Calculated properties

crystal; space group; system; theory; remark; result
pyroxene-type BiGaO3; -; (0 0 1) slab, slab thickness = 14.9 Å; r2SCAN+SOC; doubtful: it includes the strain energy of another functional's geometry; γ_surf 1.43 J m⁻²
FrNa2Cu3P2; No. 166; -; PBEsol; -; "calculated max. energy gap near EF 0.300 eV; calculated energy gap between occupied and unoccupied states 0.300 eV"
Ca3EuGe2As4; No. 8; -; HSE06; -; maximum spin magnetic moment on a single atom 6.711 μB
WMo3S2Se6; Pm; V substituting for Mo (site 2 of 3), 1 in 6; M06-SX; -; calculated energy gap between occupied and unoccupied states 0.000 eV
high-pressure UO3; -; (1 0 0) slab, slab thickness = 13.0 Å; r²SCAN; -; E_vac − E_CBM 5.20 eV
NbS; No. 156; Al_{Nb}, sublattice concentration 1/18; PET-OMat-S (machine-learned potential); -; ΔE_sub 1.33 eV
Na2ZnSiSe4; No. 82; (1 0 0) slab, slab thickness = 16.6 Å; HISS; -; calculated band gap Eg 3.64 eV
Mg2RuPt9; P4/mmm; Pd substituting for Ru, 1 in 4; HSE06; doubtful; ΔE_sub -0.43 eV
SrGe2As2; -; neutral V_{Sr} in a sheet, calculated in a cell of 35 atoms; r²SCAN; -; "z_max − z_min of the atomic positions 6.771 Å; average outward movement of the atoms coordinating the defect site -0.031 Å; maximum host-atom displacement Δr_max 0.115 Å"
Cd3SnSe4; No. 121; (1 0 0) slab, slab thickness = 6.2 Å; HSE06; -; ionisation energy 6.33 eV
CrFe2Pd8; No. 12; (0 0 1) slab, slab thickness = 11.6 Å; r2SCAN+rVV10; not the ground state; magnetic moment per atom 1.13 μB/atom
FrYO2; No. 194; -; r²SCAN; -; electron effective mass m* 0.42 mₑ
KAuBr3; C2/m; (100) surface, 10.8 Å film; PBEsol; -; γ_surf 0.13 J m⁻²
La2NiGa6; No. 225; (1 1 1) slab, slab thickness = 10.2 Å; SevenNet-0 (machine-learned potential); -; γ_surf 0.87 J m⁻²
AuAgIn; No. 107; (1 1 0) slab, slab thickness = 6.7 Å; r²SCAN; doubtful: it includes the strain energy of another functional's geometry; γ_surf 0.60 J m⁻²
Nb5Sn; No. 65; (1 0 0) slab, slab thickness = 9.2 Å; HSE03; doubtful: it includes the strain energy of another functional's geometry; γ_surf 2.17 J m⁻²